Crystal & Space group & Functional & Result \\
\hline
CuP₂Se & Pbca & r²SCAN+rVV10 & occupation n_3d per Cu atom 9.7; band center ε_3d − E_VBM of occupied Cu states -2.69 eV; occupation n_3p per P atom 3.4; occupation n_4p per Se atom 4.5; band center ε_4p − E_VBM of occupied Se states -3.25 eV \\
Sc₆TiZr₂ & P4₂/mnm & r²SCAN & occupation n_3d per Sc atom 1.8; scandium 3d band centre (filled states only, Fermi level at zero) -0.99 eV; occupation n_4d per Zr atom 3.4; zirconium 4d band centre (filled states only, Fermi level at zero) -1.05 eV; occupation n_3d per Ti atom 2.8; titanium 3d band centre (filled states only, Fermi level at zero) -0.95 eV \\
CGd₂I & P6₃/mmc & r²SCAN & occupation n_5d per Gd atom 2.1; gadolinium 5d band centre (filled states only, Fermi level at zero) -3.18 eV; occupation n_4f per Gd atom 7.0; gadolinium 4f band centre (filled states only, Fermi level at zero) -5.54 eV; occupation n_2p per C atom 3.3; carbon 2p band centre (filled states only, Fermi level at zero) -2.26 eV \\
Hf2Co3Al & P63/mmc & r²SCAN & occupation n_5d per Hf atom 3.1; hafnium 5d band centre (filled states only, Fermi level at zero) -2.60 eV; occupation n_3d per Co atom 7.9; cobalt 3d band centre (filled states only, Fermi level at zero) -1.84 eV; occupation n_3p per Al atom 2.5; aluminum 3p band centre (filled states only, Fermi level at zero) -3.46 eV \\
CaNaPS₄ & P2₁/m & r²SCAN & occupation n_3p per P atom 2.8; occupation n_3p per S atom 4.8; band center ε_3p − E_VBM of occupied S states -2.01 eV \\
MnTi(PO4)2 & R3 & r²SCAN+U & occupation n_2p per O atom 5.0; band center ε_2p − E_VBM of occupied O states -4.78 eV \\
HgP₁₄Pb & Pnma & r²SCAN & occupation n_3p per P atom 3.4; band center ε_3p − E_VBM of occupied P states -3.83 eV \\
MgMnO₆Sb & P-31c & r²SCAN+U & occupation n_3d per Mn atom 4.7; manganese 3d band centre (filled states only, Fermi level at zero) -4.04 eV; occupation n_5s per Sb atom 0.7; antimony 5s band centre (filled states only, Fermi level at zero) -7.91 eV; occupation n_5p per Sb atom 1.0; antimony 5p band centre (filled states only, Fermi level at zero) -4.72 eV \\